First-principles data

transition-state theory on HSE06-D3(BJ)//r2SCAN+rVV10 gives the reaction Mo(CO)5* + H2 → Mo(CO)4(H2)* + CO on amorphous HfO₂ with 6.7 OH groups per square nanometer and the Mo(CO)₅ adsorbate left when Mo(CO)₆ reacts and CO leaves (at a gas pressure of 10 Pa, in a 1.19 nm² simulation cell) (remark: not checked against measurements; one patch of a glass that a learned potential made) an E_a,des of the gaseous product at 250 °C (Arrhenius) of 0.35 eV and a base-10 logarithm of the product desorption rate constant in s⁻¹ at 250 °C of 11.1.